DFT results

CaMoO4 (space group Cmcm) was studied in PBEsol, where its calculated density equals 3.829 g/cm³, its average nearest-neighbor distance ⟨dNN⟩ equals 1.860 Å, its lattice parameter a equals 7.330 Å, its b-axis length equals 6.494 Å, its lattice constant c equals 7.290 Å and its average distance from the Ca site to its 8 nearest neighbors equals 2.492 Å. Measurements on CaMoO4 (powellite, I41/a) find a density of 4.22 g/cm³.

Within r²SCAN+D3(BJ), In6Te3Se2S (space group P1) is found to have a calculated density of 5.883 g/cm³, an average nearest-neighbor distance ⟨dNN⟩ of 2.698 Å, a lattice parameter a of 6.590 Å, a b-axis length of 6.715 Å, a lattice constant c of 8.648 Å and a mean Se–neighbor distance (3 nearest neighbors) of 2.706 Å.